DFT results

TiCl(ads) on the mixed Si–Ti termination of C54-TiSi2(131) (unit cell edges a < b < c) / rev-vdW-DF2 / shortest Ti–Si bond length between adsorbate and surface: 2.31 angstrom / shortest Ti_ads–Ti_surf distance: 2.91 angstrom / shortest Cl–Ti bond length between adsorbate and surface: 2.46 angstrom / d(Ti–Cl) in the adsorbate: 2.42 angstrom
TiCpCl2 adsorbed on Si-terminated TiSi(210) (axes b < c < a) / rev-vdW-DF2 / shortest Ti–Si bond length between adsorbate and surface: 2.57 angstrom / shortest Ti_ads–Ti_surf distance: 3.25 angstrom / shortest Cl–Ti bond length between adsorbate and surface: 2.40 angstrom / maximum Ti–C bond distance in the adsorbate: 2.39 angstrom / longest C–C bond in the adsorbed species: 1.43 angstrom / maximum Ti–Cl bond distance in the adsorbate: 2.43 angstrom